1. Y₈InS₄ (I4/m): r²SCAN D_calc 4.78 g/cm³, decomposition energy ΔEd (compound minus competing phases) 78 meV per atom, cohesive energy 5.08 eV atom⁻¹, D(EF) 0.47 per eV per atom
2. ScHf2N3 (C2/m): r²SCAN D_calc 10.71 g/cm³, decomposition energy ΔEd (compound minus competing phases) 0 meV per atom, cohesive energy 7.27 eV atom⁻¹, D(EF) 0.23 per eV per atom